Calculated properties

| crystal | space group | system | theory | result |
|---|---|---|---|---|
| trigonal CuTa₂S₄ | P3m1, No. 156 | - | optB86b-vdW | exfoliation energy 28.7 meV/Å^2 |
| TiW2Re | Immm | (112) surface | r2SCAN meta-GGA | surface energy 3.25 J/m2 |